DFT results

Formula; Space group; System; Theory; Tensile surface stress averaged over directions [N/m]
CrAl2; Pnma; (013) surface, ending in CrAl2 over CrAl2; DFT-r2SCAN; 1.3
Cu3Si; Pm-3m; (110) surface, ending in half a plane of Cu over CuSi; DFT-r2SCAN; 2.1
Ba₂H₃I (101̄1); P3̄m1; top layer half a layer of H, then H and Ba₂I; DFT-r2SCAN; 0.1
InSbS (401̄); C2/m; top layer Sb, then In; r2SCAN+rVV10; 0.2
Ba₇TeSe₅ (010); Cmcm; top layer Te, then 2 Se and 2 Ba; r2SCAN+rVV10; -0.6
wurtzite-stannite Ag₂HgSnSe₄ (100); -; top layer Ag (out of AgSe), then Se (out of AgSe) and HgSnSe₂; r2SCAN+rVV10; 0.4
Sr2Mn3As2O2; I4/mmm; (114) surface, ending in half a plane of Mn over SrAs; DFT-r2SCAN; 0.5
Zr₂CuSi₄ (110); Cmcm; top layer Zr, then Si, Si and Cu; DFT-r2SCAN; 0.8
SrSb₂ (100); P2₁/m; top layer Sr, then Sb; r2SCAN+rVV10; 0.1
BaAg₂In₅ (103); Immm; top layer Ag, then 2 In; DFT-r2SCAN; 1.0
NiAs-type VP (101̄1); -; top layer half a layer of V, then P; DFT-r2SCAN; 0.3
C18H36La2O18S6; P-1; (1-11) surface, ending in HO (out of CH3O2S) over 2 H, C, CH, O, HOS, CO, CH2OS (out of CH3O2S) and H; r2SCAN+rVV10; 0.3